Simulation summary

Formula & Space group & Case & Theory & Remark & Result \\
\hline
YZnSn & P63/mmc & r2SCAN structure & r2SCAN + Boltzmann transport with a constant mean free path & this method missed its lab check & weak-field ordinary Hall coefficient at 295 K with the magnetic field along the a axis -22.8 ×10⁻¹⁰ m³/C; ordinary part of the weak-field Hall coefficient at 295 K for H//c (RH < 0 if electron-like) 1.09 ×10⁻¹⁰ m³/C; direction-averaged initial slope dρ_H/dB of the ordinary Hall resistivity at 295 K (negative if electron-like) -14.8 ×10⁻¹⁰ m³/C \\
Pt2Si3 & P63/mmc & r2SCAN structure & LAK + Boltzmann transport with a constant mean free path & the same calculation in r2SCAN missed its lab check & weak-field ordinary Hall coefficient at 295 K with the magnetic field along the a axis 2.41 ×10⁻¹⁰ m³/C; ordinary part of the weak-field Hall coefficient at 295 K for H//c (RH < 0 if electron-like) 0.311 ×10⁻¹⁰ m³/C; direction-averaged initial slope dρ_H/dB of the ordinary Hall resistivity at 295 K (negative if electron-like) 1.71 ×10⁻¹⁰ m³/C \\
AgInSe2 & R-3m & r2SCAN structure & r2SCAN+SOC + Boltzmann transport with a constant relaxation time & the same calculation in r2SCAN missed its lab check on Hall coefficients for a constant mean free path; it has a gap, or nearly one, in some functional, so may be no metal; the lattice has imaginary phonons at 295 K in one or more functionals; the mean Hall coefficient's sign depends on the scattering that is assumed & weak-field ordinary Hall coefficient at 295 K with the magnetic field along the a axis -128 ×10⁻¹⁰ m³/C; ordinary part of the weak-field Hall coefficient at 295 K for H//c (RH < 0 if electron-like) -142 ×10⁻¹⁰ m³/C; direction-averaged initial slope dρ_H/dB of the ordinary Hall resistivity at 295 K (negative if electron-like) -132 ×10⁻¹⁰ m³/C \\
Sr3Ir4Sn4 & I-43m & r2SCAN structure & r2SCAN + Boltzmann transport with a constant mean free path & this method missed its lab check; the mean Hall coefficient's sign depends on the scattering that is assumed; the bands' parts of the mean Hall coefficient nearly cancel, so unequal scattering could change even its sign & ordinary Hall coefficient for ωcτ ≪ 1 at 295 K (RH < 0 for electrons) 1.13 ×10⁻¹⁰ m³/C \\
Nb₂OsB₂ & P4/mnc & relaxed using the r2SCAN functional & PBEsol + Boltzmann transport with a constant relaxation time & the same calculation in r2SCAN missed its lab check on Hall coefficients for a constant mean free path & weak-field ordinary Hall coefficient at 295 K with the magnetic field along the a axis 3.73 ×10⁻¹⁰ m³/C; ordinary part of the weak-field Hall coefficient at 295 K for H//c (RH < 0 if electron-like) -5.99 ×10⁻¹⁰ m³/C; direction-averaged initial slope dρ_H/dB of the ordinary Hall resistivity at 295 K (negative if electron-like) 0.492 ×10⁻¹⁰ m³/C \\
RhSi & P21/c & r2SCAN structure, axes a < b < c & PBEsol + Boltzmann transport with a constant mean free path & the same calculation in r2SCAN missed its lab check & direction-averaged initial slope dρ_H/dB of the ordinary Hall resistivity at 295 K (negative if electron-like) 8.09 ×10⁻¹⁰ m³/C \\
δ-AuSn & P6₃/mmc & relaxed using the r2SCAN functional & r2SCAN+SOC + Boltzmann transport with a constant mean free path & the same calculation in r2SCAN missed its lab check & weak-field ordinary Hall coefficient at 295 K with the magnetic field along the a axis -1.20 ×10⁻¹⁰ m³/C; ordinary part of the weak-field Hall coefficient at 295 K for H//c (RH < 0 if electron-like) -2.25 ×10⁻¹⁰ m³/C; direction-averaged initial slope dρ_H/dB of the ordinary Hall resistivity at 295 K (negative if electron-like) -1.55 ×10⁻¹⁰ m³/C \\
LiCu₂P₂ & I4/mmm & relaxed using the r2SCAN functional & r2SCAN + Boltzmann transport with a constant relaxation time & this method missed its lab check on Hall coefficients for a constant mean free path & weak-field ordinary Hall coefficient at 295 K with the magnetic field along the a axis 2.43 ×10⁻¹⁰ m³/C; ordinary part of the weak-field Hall coefficient at 295 K for H//c (RH < 0 if electron-like) 1.43 ×10⁻¹⁰ m³/C; direction-averaged initial slope dρ_H/dB of the ordinary Hall resistivity at 295 K (negative if electron-like) 2.10 ×10⁻¹⁰ m³/C \\
skutterudite-type NiP₃ & - & relaxed using the r2SCAN functional & LAK + Boltzmann transport with a constant mean free path & the same calculation in r2SCAN missed its lab check & ordinary Hall coefficient for ωcτ ≪ 1 at 295 K (RH < 0 for electrons) 3.13 ×10⁻¹⁰ m³/C \\
ZrBi & Cmcm & relaxed using the r2SCAN functional, a the shortest axis and c the longest & LAK + Boltzmann transport with a constant relaxation time & the same calculation in r2SCAN missed its lab check on Hall coefficients for a constant mean free path & weak-field ordinary Hall coefficient at 295 K with the magnetic field along the a axis -4.79 ×10⁻¹⁰ m³/C; low-field ordinary Hall constant at 295 K for a field applied along the b direction (positive if hole-like) 6.27 ×10⁻¹⁰ m³/C; ordinary part of the weak-field Hall coefficient at 295 K for H//c (RH < 0 if electron-like) 0.723 ×10⁻¹⁰ m³/C; direction-averaged initial slope dρ_H/dB of the ordinary Hall resistivity at 295 K (negative if electron-like) 0.737 ×10⁻¹⁰ m³/C \\
LuCoGe₂ & Cmcm & structure optimized with r2SCAN, axes chosen so that b > c > a & r2SCAN+SOC + Boltzmann transport with a constant mean free path & the same calculation in r2SCAN missed its lab check; so anisotropic that a polycrystal's value can lie far from the mean & weak-field ordinary Hall coefficient at 295 K with the magnetic field along the a axis 2.71 ×10⁻¹⁰ m³/C; low-field ordinary Hall constant at 295 K for a field applied along the b direction (positive if hole-like) 0.339 ×10⁻¹⁰ m³/C; ordinary part of the weak-field Hall coefficient at 295 K for H//c (RH < 0 if electron-like) 2.04 ×10⁻¹⁰ m³/C; direction-averaged initial slope dρ_H/dB of the ordinary Hall resistivity at 295 K (negative if electron-like) 1.69 ×10⁻¹⁰ m³/C \\
Hf₂Al₃ & Fdd2 & structure optimized with r2SCAN, axes chosen so that b > a > c & HSE06 + Boltzmann transport with a constant mean free path & the same calculation in r2SCAN missed its lab check & weak-field ordinary Hall coefficient at 295 K with the magnetic field along the a axis 4.51 ×10⁻¹⁰ m³/C; low-field ordinary Hall constant at 295 K for a field applied along the b direction (positive if hole-like) 2.94 ×10⁻¹⁰ m³/C; ordinary part of the weak-field Hall coefficient at 295 K for H//c (RH < 0 if electron-like) 5.71 ×10⁻¹⁰ m³/C; direction-averaged initial slope dρ_H/dB of the ordinary Hall resistivity at 295 K (negative if electron-like) 4.39 ×10⁻¹⁰ m³/C \\
MgGa2 & Pbam & r2SCAN structure, axes c < a < b & r2SCAN+SOC + Boltzmann transport with a constant relaxation time & the same calculation in r2SCAN missed its lab check on Hall coefficients for a constant mean free path; so anisotropic that a polycrystal's value can lie far from the mean & weak-field ordinary Hall coefficient at 295 K with the magnetic field along the a axis 1.45 ×10⁻¹⁰ m³/C; low-field ordinary Hall constant at 295 K for a field applied along the b direction (positive if hole-like) -0.153 ×10⁻¹⁰ m³/C; ordinary part of the weak-field Hall coefficient at 295 K for H//c (RH < 0 if electron-like) 8.34 ×10⁻¹⁰ m³/C; direction-averaged initial slope dρ_H/dB of the ordinary Hall resistivity at 295 K (negative if electron-like) 3.21 ×10⁻¹⁰ m³/C \\
potarite (PdHg) & - & relaxed using the r2SCAN functional & HSE06 + Boltzmann transport with a constant mean free path & the same calculation in r2SCAN missed its lab check & weak-field ordinary Hall coefficient at 295 K with the magnetic field along the a axis -0.615 ×10⁻¹⁰ m³/C; ordinary part of the weak-field Hall coefficient at 295 K for H//c (RH < 0 if electron-like) 0.831 ×10⁻¹⁰ m³/C; direction-averaged initial slope dρ_H/dB of the ordinary Hall resistivity at 295 K (negative if electron-like) -0.133 ×10⁻¹⁰ m³/C \\
TlCu₄S₃ & P4/mmm & relaxed using the r2SCAN functional & LAK + Boltzmann transport with a constant relaxation time & the same calculation in r2SCAN missed its lab check on Hall coefficients for a constant mean free path; so anisotropic that a polycrystal's value can lie far from the mean & weak-field ordinary Hall coefficient at 295 K with the magnetic field along the a axis 2.62 ×10⁻¹⁰ m³/C; ordinary part of the weak-field Hall coefficient at 295 K for H//c (RH < 0 if electron-like) 4.71 ×10⁻¹⁰ m³/C; direction-averaged initial slope dρ_H/dB of the ordinary Hall resistivity at 295 K (negative if electron-like) 3.32 ×10⁻¹⁰ m³/C \\
CuAu-type NbIr & - & relaxed using the r2SCAN functional & PBEsol + Boltzmann transport with a constant mean free path & the same calculation in r2SCAN missed its lab check; the lattice has imaginary phonons at 295 K in one or more functionals & weak-field ordinary Hall coefficient at 295 K with the magnetic field along the a axis 0.883 ×10⁻¹⁰ m³/C; ordinary part of the weak-field Hall coefficient at 295 K for H//c (RH < 0 if electron-like) 0.292 ×10⁻¹⁰ m³/C; direction-averaged initial slope dρ_H/dB of the ordinary Hall resistivity at 295 K (negative if electron-like) 0.686 ×10⁻¹⁰ m³/C \\
Os4Al13 & C2/m & r2SCAN structure, axes b < c < a & PBEsol + Boltzmann transport with a constant relaxation time & the same calculation in r2SCAN missed its lab check on Hall coefficients for a constant mean free path; so anisotropic that a polycrystal's value can lie far from the mean & direction-averaged initial slope dρ_H/dB of the ordinary Hall resistivity at 295 K (negative if electron-like) 8.45 ×10⁻¹⁰ m³/C \\
MoTe₂ & P2₁/m & r2SCAN-optimized geometry with lattice parameters b < a < c & r2SCAN+SOC + Boltzmann transport with a constant relaxation time & the same calculation in r2SCAN missed its lab check on Hall coefficients for a constant mean free path; without dispersion, so weakly bound layers or chains may lie too far apart; its Fermi surface is small, so slight doping could change this greatly; so anisotropic that a polycrystal's value can lie far from the mean & direction-averaged initial slope dρ_H/dB of the ordinary Hall resistivity at 295 K (negative if electron-like) -114 ×10⁻¹⁰ m³/C \\
α-Ga & - & structure optimized with r2SCAN, axes chosen so that b > c > a & PBEsol + Boltzmann transport with a constant mean free path & the same calculation in r2SCAN missed its lab check; a component's sign depends on the scattering that is assumed; so anisotropic that a polycrystal's value can lie far from the mean & weak-field ordinary Hall coefficient at 295 K with the magnetic field along the a axis -3.18 ×10⁻¹⁰ m³/C; low-field ordinary Hall constant at 295 K for a field applied along the b direction (positive if hole-like) 1.43 ×10⁻¹⁰ m³/C; ordinary part of the weak-field Hall coefficient at 295 K for H//c (RH < 0 if electron-like) 0.970 ×10⁻¹⁰ m³/C; direction-averaged initial slope dρ_H/dB of the ordinary Hall resistivity at 295 K (negative if electron-like) -0.260 ×10⁻¹⁰ m³/C \\
PbTaS₂ & P6₃/mmc & relaxed using the r2SCAN functional & LAK + Boltzmann transport with a constant mean free path & the same calculation in r2SCAN missed its lab check; may not be converged; so anisotropic that a polycrystal's value can lie far from the mean & weak-field ordinary Hall coefficient at 295 K with the magnetic field along the a axis 10.7 ×10⁻¹⁰ m³/C; ordinary part of the weak-field Hall coefficient at 295 K for H//c (RH < 0 if electron-like) 5.95 ×10⁻¹⁰ m³/C; direction-averaged initial slope dρ_H/dB of the ordinary Hall resistivity at 295 K (negative if electron-like) 9.11 ×10⁻¹⁰ m³/C \\
1H-CaAlSi & P6̄m2 & relaxed using the r2SCAN functional & PBEsol + Boltzmann transport with a constant relaxation time & the same calculation in r2SCAN missed its lab check on Hall coefficients for a constant mean free path; the mean Hall coefficient's sign depends on the scattering that is assumed & weak-field ordinary Hall coefficient at 295 K with the magnetic field along the a axis 0.402 ×10⁻¹⁰ m³/C; ordinary part of the weak-field Hall coefficient at 295 K for H//c (RH < 0 if electron-like) -0.266 ×10⁻¹⁰ m³/C; direction-averaged initial slope dρ_H/dB of the ordinary Hall resistivity at 295 K (negative if electron-like) 0.179 ×10⁻¹⁰ m³/C \\
Mg₅Tl₂ & Ibam & structure optimized with r2SCAN, axes chosen so that b > a > c & r2SCAN + Boltzmann transport with a constant mean free path & this method missed its lab check; the bands' parts of the mean Hall coefficient nearly cancel, so unequal scattering could change even its sign & weak-field ordinary Hall coefficient at 295 K with the magnetic field along the a axis -1.81 ×10⁻¹⁰ m³/C; low-field ordinary Hall constant at 295 K for a field applied along the b direction (positive if hole-like) -0.918 ×10⁻¹⁰ m³/C; ordinary part of the weak-field Hall coefficient at 295 K for H//c (RH < 0 if electron-like) 1.72 ×10⁻¹⁰ m³/C; direction-averaged initial slope dρ_H/dB of the ordinary Hall resistivity at 295 K (negative if electron-like) -0.334 ×10⁻¹⁰ m³/C \\
LiRh₃ & Imm2 & structure optimized with r2SCAN, axes chosen so that b > c > a & r2SCAN + Boltzmann transport with a constant mean free path & this method missed its lab check; so anisotropic that a polycrystal's value can lie far from the mean & weak-field ordinary Hall coefficient at 295 K with the magnetic field along the a axis 0.678 ×10⁻¹⁰ m³/C; low-field ordinary Hall constant at 295 K for a field applied along the b direction (positive if hole-like) 0.696 ×10⁻¹⁰ m³/C; ordinary part of the weak-field Hall coefficient at 295 K for H//c (RH < 0 if electron-like) 1.34 ×10⁻¹⁰ m³/C; direction-averaged initial slope dρ_H/dB of the ordinary Hall resistivity at 295 K (negative if electron-like) 0.905 ×10⁻¹⁰ m³/C \\
A15 V3As & Pm-3n & r2SCAN structure & r2SCAN+SOC + Boltzmann transport with a constant mean free path & the same calculation in r2SCAN missed its lab check & ordinary Hall coefficient for ωcτ ≪ 1 at 295 K (RH < 0 for electrons) 7.59 ×10⁻¹⁰ m³/C \\
K₄Au₇Ge₂ & R3̄m & relaxed using the r2SCAN functional & LAK + Boltzmann transport with a constant relaxation time & the same calculation in r2SCAN missed its lab check on Hall coefficients for a constant mean free path & weak-field ordinary Hall coefficient at 295 K with the magnetic field along the a axis -3.57 ×10⁻¹⁰ m³/C; ordinary part of the weak-field Hall coefficient at 295 K for H//c (RH < 0 if electron-like) -23.7 ×10⁻¹⁰ m³/C; direction-averaged initial slope dρ_H/dB of the ordinary Hall resistivity at 295 K (negative if electron-like) -10.3 ×10⁻¹⁰ m³/C \\
MgIn₃ & Pm3̄m & relaxed using the r2SCAN functional & r2SCAN+SOC + Boltzmann transport with a constant relaxation time & the same calculation in r2SCAN missed its lab check on Hall coefficients for a constant mean free path; the mean Hall coefficient's sign depends on the scattering that is assumed & ordinary Hall coefficient for ωcτ ≪ 1 at 295 K (RH < 0 for electrons) -0.224 ×10⁻¹⁰ m³/C \\
HfIrSn & P6̄2m & relaxed using the r2SCAN functional & r2SCAN+SOC + Boltzmann transport with a constant relaxation time & the same calculation in r2SCAN missed its lab check on Hall coefficients for a constant mean free path; so anisotropic that a polycrystal's value can lie far from the mean; numerically unsure, as it hardly conducts in one direction & weak-field ordinary Hall coefficient at 295 K with the magnetic field along the a axis 11.3 ×10⁻¹⁰ m³/C; ordinary part of the weak-field Hall coefficient at 295 K for H//c (RH < 0 if electron-like) 49.2 ×10⁻¹⁰ m³/C; direction-averaged initial slope dρ_H/dB of the ordinary Hall resistivity at 295 K (negative if electron-like) 23.9 ×10⁻¹⁰ m³/C \\
LaHg₃ & P6₃/mmc & relaxed using the r2SCAN functional & r2SCAN + Boltzmann transport with a constant mean free path & this method missed its lab check; the mean Hall coefficient's sign depends on the scattering that is assumed; the bands' parts of the mean Hall coefficient nearly cancel, so unequal scattering could change even its sign & weak-field ordinary Hall coefficient at 295 K with the magnetic field along the a axis -0.461 ×10⁻¹⁰ m³/C; ordinary part of the weak-field Hall coefficient at 295 K for H//c (RH < 0 if electron-like) 1.51 ×10⁻¹⁰ m³/C; direction-averaged initial slope dρ_H/dB of the ordinary Hall resistivity at 295 K (negative if electron-like) 0.195 ×10⁻¹⁰ m³/C \\
ZrNiH₃ & Cmcm & structure optimized with r2SCAN, axes chosen so that b > c > a & HSE06 + Boltzmann transport with a constant mean free path & the same calculation in r2SCAN missed its lab check; a component's sign depends on the scattering that is assumed & weak-field ordinary Hall coefficient at 295 K with the magnetic field along the a axis -0.052 ×10⁻¹⁰ m³/C; low-field ordinary Hall constant at 295 K for a field applied along the b direction (positive if hole-like) 0.277 ×10⁻¹⁰ m³/C; ordinary part of the weak-field Hall coefficient at 295 K for H//c (RH < 0 if electron-like) 0.416 ×10⁻¹⁰ m³/C; direction-averaged initial slope dρ_H/dB of the ordinary Hall resistivity at 295 K (negative if electron-like) 0.214 ×10⁻¹⁰ m³/C \\
ZrBi₂ & Pnnm & structure optimized with r2SCAN, axes chosen so that b > a > c & HSE06 + Boltzmann transport with a constant relaxation time & the same calculation in r2SCAN missed its lab check on Hall coefficients for a constant mean free path; without dispersion, so weakly bound layers or chains may lie too far apart; the mean Hall coefficient's sign depends on the scattering that is assumed; so anisotropic that a polycrystal's value can lie far from the mean & weak-field ordinary Hall coefficient at 295 K with the magnetic field along the a axis -5.66 ×10⁻¹⁰ m³/C; low-field ordinary Hall constant at 295 K for a field applied along the b direction (positive if hole-like) -18.5 ×10⁻¹⁰ m³/C; ordinary part of the weak-field Hall coefficient at 295 K for H//c (RH < 0 if electron-like) -27.6 ×10⁻¹⁰ m³/C; direction-averaged initial slope dρ_H/dB of the ordinary Hall resistivity at 295 K (negative if electron-like) -17.2 ×10⁻¹⁰ m³/C \\
YRh3Si2 & P6/mmm & r2SCAN structure & r2SCAN + Boltzmann transport with a constant relaxation time & this method missed its lab check on Hall coefficients for a constant mean free path; so anisotropic that a polycrystal's value can lie far from the mean & weak-field ordinary Hall coefficient at 295 K with the magnetic field along the a axis 1.11 ×10⁻¹⁰ m³/C; ordinary part of the weak-field Hall coefficient at 295 K for H//c (RH < 0 if electron-like) -7.12 ×10⁻¹⁰ m³/C; direction-averaged initial slope dρ_H/dB of the ordinary Hall resistivity at 295 K (negative if electron-like) -1.63 ×10⁻¹⁰ m³/C \\
Li₂CdSn & Fm3̄m & - & PBEsol + Boltzmann transport with electron-phonon scattering & the same calculation in r2SCAN missed its lab check on Hall coefficients for a constant mean free path; the lattice has imaginary phonons at 295 K in one or more functionals & ordinary Hall coefficient for ωcτ ≪ 1 at 295 K (RH < 0 for electrons) 0.392 ×10⁻¹⁰ m³/C; Hall mobility limited by electron-phonon scattering at T = 295 K 2.2 cm²/(V s) \\